PBEsol gives Fe2 Mn1 Ni6 Pt3 [Pmm2] a density of states within about 0.4 eV of the Fermi level of 0.829 states/eV per atom, a spin polarisation near the Fermi level of -34.05 % and a largest spin moment on one atom of 3.437 μB.
vdW-DF2 predicts that NbWSe4 [C2/m] (-1% biaxial strain in the (100) plane) (remark: doubtful) has a density of states within about 0.4 eV of the Fermi level of 0.472 states/eV per atom.
PBE+D3(BJ) predicts that W3VS4Se4 [P-6m2] has a density of states within about 0.4 eV of the Fermi level of 0.215 states/eV per atom, a spin polarisation near the Fermi level of -24.72 % and a largest spin moment on one atom of 0.658 μB.
r²SCAN predicts that Hf3 N8 Ti5 [P2/m] has a density of states within about 0.4 eV of the Fermi level of 0.387 states/eV per atom.
LDA (VWN) gives WNb3S8 [P-6m2] (+2% biaxial strain in the (0001) plane) (remark: doubtful) a density of states within about 0.4 eV of the Fermi level of 0.529 states/eV per atom.
PBEsol predicts that N6 V1 Zr5 [C2/m] has a density of states within about 0.4 eV of the Fermi level of 0.380 states/eV per atom, a spin polarisation near the Fermi level of 10.74 % and a largest spin moment on one atom of 1.398 μB.
r²SCAN gives N6 Ta1 W5 [Pm] (+0.8% equibiaxial strain in (001)) a density of states within about 0.4 eV of the Fermi level of 0.444 states/eV per atom, an energy relative to the unstrained cell of 2.294 meV/atom and a mean in-plane stress, positive in tension of 4.616 GPa.
PBE gives C3 Ge1 Pb2 [C2/m] a density of states within about 0.4 eV of the Fermi level of 0.360 states/eV per atom.